Calculated properties

With LC-ωPBE-D3(BJ)/SMD//B3LYP-D4, we obtain for the reaction GeH2(GeH3)-GeH3 + H2O (Ge-Ge cleavage, aqueous, Ge cluster model) (etchant at 1 mol/L, no additional explicit waters, direct adduct-free path) (remark: this method missed its lab check; ωB97M-V's barriers for Ge and SiGe are far above those from measured etch rates) a Gibbs energy barrier at 25 °C (largest rise from the reactants or any minimum reached first) of 218.2 kJ/mol and a log10 of the Eyring rate per bond in s⁻¹ (25 °C, in pure water) of -25.4.
Calculations on the dissociation of adsorbed SiH2Cl2 into adsorbed SiH2Cl and Cl on CO-precovered Ni/Si-terminated NiSi(111) (8.6 CO/nm²) (slab cell with a surface area of 1.16 nm²) with harmonic transition-state theory on r²SCAN+rVV10//rev-vdW-DF2 (remark: the same calculation in rev-vdW-DF2 missed its lab check on clean surfaces' barriers; the surface itself rearranges; the layer rearranges into a higher form than its reference, and a lower one may exist; the barrier may be too high, as the path starts above the reactants' lowest state) yield a log10 of the backward rate constant in s⁻¹ (300 °C, per site at unit coverages) of -15.4.
With CCSD(T)//ωB97X-D3(BJ), we obtain for gaseous Hf(NMe2)(OEt) (name: (dimethylamido)(ethoxo)hafnium) (remark: not checked against measurements; more diffuse functions might bind the anion more) an adiabatic electron affinity of 0.03 eV and an anion vertical detachment energy of 0.16 eV.
With a mean-field microkinetic model on r²SCAN+rVV10//rev-vdW-DF2 (worse than guessing on published processes), we obtain for thermal ALD of Ir on Ir(211) from Ir(MeCp)(chd), then O3, then H2 (doses: 10 Pa for 2 s then 100 Pa for 10 s then 100 Pa for 10 s, with 5 s purges, chd: 1,3-cyclohexadiene) (remark: this model missed its lab check; every site acts as a step edge in the model; the precursor already loosens a ligand as it lands; the model has no sink for the precursor's carbon, so any that stays limits growth; self-limited growth) a net Ir growth per cycle (400 °C) of 7.5 atoms/nm².
With LC-ωPBE-D3(BJ)/SMD//B3LYP-D4, we obtain for the aqueous cleavage of the B-O bond of [BF3-OSiH3]⁻ (a cluster model of borosilicate glass) by water (helped by H3PO4) (with 3 extra water molecules treated explicitly, 1 mol L⁻¹ etchant, direct pathway involving no adduct) (remark: this method missed its lab check; the change with temperature is unreliable) a log10 of the Eyring rate per bond in s⁻¹ (80 °C, 1 mol/L of etchant) of -8.8 and a log10 of the Eyring rate per bond in s⁻¹ (160 °C, 1 mol/L of etchant) of -6.3.
Calculations on intermetallic Nb3Al [Pm-3n, cubic] with RPBE on rescaled r²SCAN geometries (remark: not checked against measurements) yield a bulk ballistic conductance per area at 300 K (along [010]) of 0.961 ×10¹⁵ S/m².
With optB88-vdW//rev-vdW-DF2, we obtain for SiHI2 on Si-terminated CoSi2(111) pre-covered with 3.4 EtCp nm⁻² (slab cell with a surface area of 1.49 nm²) (remark: the same calculation in rev-vdW-DF2 missed its lab check on clean surfaces; the layer has a lower arrangement that the search missed) a formation energy (against HI(g), SiH4(g) and H2(g)) of -1.99 eV.
With HSE06 hybrid DFT, we obtain for Pd on Sn's site in rutile SnO2 [P42/mnm] (charge -1, spin 1/2, about C2h symmetry, nucleus: Pd with 6 O at 2.03 to 2.19 Å, part of the defect and with the most spin) (remark: transition-metal guests' couplings missed their lab check; the orbital term is left out, and may be large) an axial ¹⁰⁵Pd hyperfine coupling b (A∥ = a + 2b) of -39.8 MHz.
Calculations on a Ga atom (bonded to 5 O; 2.57 Å from the defect) at interstitial H (charge +1; as a hydroxyl; nearest metals Ga at 2.4 Å, Ga at 2.6 Å, Ga at 2.8 Å, In at 3.1 Å and Zn at 3.1 Å) in amorphous indium gallium zinc oxide with an atomic ratio of In:Ga:Zn = 2:1:1 with HSE06 on r²SCAN geometries (remark: such values missed their lab check; a learned potential made the glass) yield a quadrupole coupling C_Q of ⁷¹Ga of 9.1 MHz.
With r2SCAN meta-GGA, we obtain for Tc on Zr's site in monoclinic ZrO2 [P21/c] (net spin 1 μB at charge -2 and 2 μB at charge -3) (remark: the spin is unsure; one charge is never the lowest (negative U); one charge would lose its carrier to a band) a mass-weighted displacement ΔQ between the charge states (-2/-3) of 9.04 amu^½ Å and a largest displacement of an atom between the charge states (-2/-3) of 0.85 Å.
Calculations on Ga_Ni in NiAl(100) (Al-terminated, site depth 1.4 Å) with r²SCAN+rVV10 on rescaled rev-vdW-DF2 geometries (remark: the same calculation in rev-vdW-DF2 missed its lab check on pure metals; the clean slab may be magnetic; run without spin, though it may be magnetic; metastable, as the impurity lies over 1 eV lower away from the site) yield a substitution energy (Ga taken from gaseous GaH3 minus 3/2 H2, Ni returned to ferromagnetic solid Ni) of 0.40 eV.
With r2SCAN meta-GGA, we obtain for an O atom (bonded to 1 In and 2 Ga; to 2 In and 2 Ga without the defect; 2.35 Å from the defect) at an O vacancy (charge +2; the missing O was bonded to 1 In, 1 Ga and 1 Zn; nearest metals Ga at 2.1 Å, Zn at 2.1 Å, In at 2.2 Å, Ga at 3.1 Å and Ga at 3.3 Å) in amorphous indium gallium zinc oxide with an atomic ratio of In:Ga:Zn = 3:2:1 (remark: such values missed their lab check; a learned potential made the glass) a quadrupole coupling C_Q of ¹⁷O of 3.85 MHz and a field-gradient asymmetry η of 0.63.
Calculations on a Cl atom (in ClZr; bonded to Zr) of the adsorbed product of the step O-H* + (O)2ZrCl2* → (O)3ZrCl* + HCl (earlier: ZrCl4 binds at O-H and loses Cl as HCl, then the grafted group loses Cl as HCl to another O-H) on α-Al2O3 (0001) (hydroxylated, bridging OH: 15.3 nm⁻²) (θ = 0.73 nm⁻²) with r²SCAN+rVV10 (remark: the product may have lower forms) yield a bond length Cl-Zr of 2.43 Å and a height above the adsorbate-free surface's top heavy atom of 3.3 Å.
Calculations on the gas-phase conversion of VOCl3 to VO(N(CH3)2)Cl2 by SiH3N(CH3)2 with SiH3Cl as the byproduct with PBE0-D3(BJ)//ωB97X-D3(BJ) (remark: not checked against measurements) yield a reaction enthalpy at 298 K of -61.6 kJ/mol.
Calculations on a freestanding anatase (I41/amd) TiO2 (100) slab with 8 cation layers (2×1 supercell, on each face 2 × (3 O → 2 N) per 72 Å²) with one-shot HSE06 on r²SCAN+rVV10 orbitals and geometries (remark: this method missed its lab check; the k-mesh can miss a band edge) yield an ionisation energy (from the bulk band edge, mean of both faces) of 7.46 eV.
Calculations on a Ga atom (bonded to 4 O; 3.84 Å from the defect) at an O vacancy holding two H (charge +2; as one H on metal and a hydroxyl; the missing O was bonded to 2 Ga and 1 Zn; nearest metals Ga at 1.8 Å, Ga at 1.9 Å, Zn at 2.6 Å, Ga at 2.9 Å and Ga at 3.7 Å) in amorphous In-Ga-Zn oxide (In:Ga:Zn = 1:4:1) with HSE06 on r²SCAN geometries (remark: such values missed their lab check; a learned potential made the glass) yield a quadrupole coupling C_Q of ⁷¹Ga of 22.0 MHz.
Calculations on F on O's site next to N on O's site in rhombohedral LaAlO3 [R-3c] (charge 0, atom: N with 2 Al at 1.88 to 1.91 Å and 4 La at 2.52 to 2.76 Å, part of the defect) with PBEsol ΔSCF on r²SCAN geometries (remark: such values missed their lab check) yield a core-level N 1s binding-energy shift (relative to N on O's site at charge -1) of 0.21 eV.
Calculations on an O atom (of a hydroxyl; neighbours Ga at 1.93 Å (which has 4 O), Zn at 2.07 Å (4 O), Zn at 2.31 Å (5 O); H at 0.969 Å; 0.97 Å from the defect) at interstitial H (charge +1; as a hydroxyl; nearest metals Ga at 2.5 Å, Zn at 2.6 Å, Zn at 2.9 Å, Zn at 2.9 Å and Zn at 3.0 Å) in Ga-Zn-O in the amorphous phase (Ga:Zn at. ratio 1:5) with LAK with a full core hole on r²SCAN geometries (remark: such values missed their lab check; a learned potential made the glass) yield a shift of the onset of the O K-edge absorption (relative to the same atom without the defect) of 1.53 eV and a shift of the centroid of the O K-edge absorption (relative to the same atom without the defect) of 0.98 eV.
With DFT (PBEsol), we obtain for the B step (close-packed, with a triangular microfacet) on the (111) surface of Ni [Fm-3m] (unreconstructed, one layer high, from the vicinal (553) surface with terraces 9.2 Å wide, mean over the Ni atoms with 9 neighbours within 2.94 Å) an outward displacement from the bulk site (normal to the vicinal surface) of -0.02 Å, a mean change in its bond lengths from the bulk of -0.6 %, a centre of its occupied d states (relative to the Fermi level) of -1.83 eV and an atomic magnetic moment of 0.69 μB.
With RPBE ΔSCF on r²SCAN+rVV10 geometries, we obtain for a surface Pt atom (bonded to 9 Pt, and to Cl and Ta of the adsorbate; 0.2 Å above the adsorbate-free surface's top heavy atom) beside the adsorbed product of the step TaCl5 → TaCl4* + Cl* on adsorbate-free Pt(111) (θ = 0.94 nm⁻²) (remark: its lab check passed, but had no case like this; the program warned about the relaxation's electronic state; the product may have lower forms) a core-level Pt 4f7/2 binding energy (from the Fermi level, calibrated to one measured line) of 71.11 eV and a core-level Pt 4f7/2 binding-energy shift (relative to the substrate's own line) of 0.05 eV.
With HSE06 hybrid DFT, we obtain for Sb on the La site in hexagonal La2O3 [P-3m1, trigonal] (charge +1, spin 1/2, about C3v symmetry, nucleus: Sb with 4 O at 1.99 Å, part of the defect and with the most spin) (remark: this charge is never the stable one) a net f spin on the atom (in its PAW sphere) of 0.014 electrons.
Calculations on Tl on Si's site at the 30° Shockley partial in Si [Fd-3m, cubic] (Burgers vector 1/6⟨112⟩, line along ⟨110⟩, glide plane (111), core structure: glide set, with its core atoms paired along the line, one defect per 15.4 Å of line) with r2SCAN meta-GGA (remark: this method missed its lab check) yield a binding energy to the dislocation (positive if they attract, charge -1) of 0.52 eV, a binding energy to the dislocation (positive if they attract, charge +1) of 0.89 eV and a binding energy to the dislocation (positive if they attract, charge 0) of 0.74 eV.
Calculations on heavily doped CdTe (F-43m) with 1.56% substitution of Cd by Al ([Al] = 2.3×10²⁰ cm⁻³) (ordered doping with neutral centers, lattice parameters constrained to undoped r2SCAN+rVV10 values, excluding spin-orbit coupling) with r2SCAN meta-GGA (remark: not checked against measurements) yield a shift of the valence band edge on doping (aligned at the host's cores) of -0.024 eV, a spectral weight kept by the valence band edge of 97 %, a share of the valence band edge on Al of 0.0 %, a shift of the conduction band edge on doping (aligned at the host's cores) of -0.046 eV, a spectral weight kept by the conduction band edge of 98 % and a share of the conduction band edge on Al of 1.3 %.
With r²SCAN+rVV10, we obtain for Hf0.25Zr0.75O2, tetragonal, S.G. P42/nmc, 3.12% of cation sites occupied by Si (stress-free, Zr24Hf7SiO64 SQS supercell, one configuration) an effective coordination number of Si of 4.0, a mean bond length of Si of 1.677 Å, an effective coordination number of Zr of 6.6, a mean bond length of Zr of 2.147 Å, an effective coordination number of Hf of 6.6 and a mean bond length of Hf of 2.140 Å.
With DD-PBE0 on HSE06 geometries, we obtain for P on the N site next to F on the N site in gallium nitride (GaN) (charge +1, spin 1/2, about C1 symmetry, nucleus: P with 4 Ga at 2.22 to 2.25 Å, part of the defect, 2.23 Å from the atom with the most spin) (remark: this charge is never the stable one) a net spin on the atom (in its Voronoi cell) of 0.026 electrons.
With r²SCAN+rVV10//rev-vdW-DF2, we obtain for atomic Al adsorbed on Al/Ir-terminated IrAl(110) precovered with 9.8 Al per nm² (slab cell with a surface area of 1.02 nm²) (remark: the same calculation in rev-vdW-DF2 missed its lab check on clean surfaces; the search may have missed a lower arrangement of the layer) a formation energy (against Al(s)) of -0.17 eV and a change in adsorption energy from the clean surface (positive if weaker) of 0.74 eV.
With r²SCAN+rVV10, we obtain for the reaction Si-O + HBr → Si-Br + H-O of one molecule with one Si-O bond in Si4O5N2 (amorphous) (at one 1.64 Å bond picked for a low transition state and for a low product, with the attacked Si bonded to 3 O and 1 N, and the leaving O to 2 Si at an angle of 94° to the bond, with the molecule beside it, before it reacts) (remark: a learned potential made the glass) a Bader charge of the attacked Si of 3.21 e, a Bader charge of the leaving O of -1.61 e, a Bader charge of the molecule's Br of -0.23 e and a Bader charge of the transferred H of 0.22 e.
With r²SCAN with semicore states, we obtain for a Zn atom (bonded to 4 O at 1.90 to 2.29 Å) in amorphous indium gallium zinc oxide with an atomic ratio of In:Ga:Zn = 3:1:1 (pristine, quenched model 7) (remark: such values missed their lab check; a learned potential made the glass) a quadrupole coupling C_Q of ⁶⁷Zn of 38.8 MHz.
With r²SCAN+rVV10, we obtain for a Cl atom (bonded to Hf of the surface) of reacted SiMe3Cl (split into C3H9Si (on O) and Cl (on Hf)) on pristine am-HfO2 surface (θ = 0.84 nm⁻²) (remark: one small patch, and a learned potential made the glass; other products may be lower) a bond length Cl-Hf (to the surface) of 2.39 Å and a height above the adsorbate-free surface's top heavy atom of 0.5 Å.
With harmonic transition-state theory on optB88-vdW//rev-vdW-DF2, we obtain for the reaction of adsorbed H2 with adsorbed F to give adsorbed HF and adsorbed H on the Si-terminated (110) surface of Mo5Si3 (remark: the same calculation in rev-vdW-DF2 missed its lab check on barriers; DFT didn't follow the whole path) a log10 of the forward rate constant in s⁻¹ (200 °C, per site at unit coverages) of 0.9, a log10 of the forward rate constant in s⁻¹ (300 °C, per site at unit coverages) of 2.5, a log10 of the forward rate constant in s⁻¹ (400 °C, per site at unit coverages) of 3.7 and a log10 of the backward rate constant in s⁻¹ (300 °C, per site at unit coverages) of 9.6.
Calculations on a Zn atom (bonded to 4 O; 2.80 Å from the defect) at interstitial H (charge -1; as H on metal; nearest metals In at 1.8 Å, In at 2.2 Å, Ga at 2.7 Å, Zn at 2.8 Å and Ga at 2.9 Å) in amorphous In-Ga-Zn oxide (In:Ga:Zn = 2:1:2) with r2SCAN meta-GGA (remark: not checked against measurements; a learned potential made the glass; usually not the lowest form at this charge; without the cell's charged background, about 0.2 eV higher per unit of positive charge; with the core hole its sign may differ) yield an initial-state Zn 1s binding-energy shift (relative to its element's mean in the defect-free film) of -0.20 eV and an initial-state Zn 1s binding-energy shift (relative to the same atom without the defect) of -0.09 eV.
With harmonic transition-state theory on r²SCAN+rVV10//rev-vdW-DF2, we obtain for the splitting of surface-bound N2H4 into 2 surface-bound NH2 fragments on the (110) face of molybdenum already carrying 4.5 N(CH3)2 per square nanometer (slab cell with a surface area of 1.12 nm²) (remark: the same calculation in rev-vdW-DF2 missed its lab check on clean surfaces' barriers; the layer rearranges into a higher form than its reference, and a lower one may exist; the barrier may be too high, as the path starts above the reactants' lowest state) a log10 of the forward rate constant in s⁻¹ (200 °C) of 3.5, a log10 of the forward rate constant in s⁻¹ (300 °C) of 5.1, a log10 of the forward rate constant in s⁻¹ (400 °C) of 6.2 and a log10 of the backward rate constant in s⁻¹ (300 °C, per site at unit coverages) of -21.9.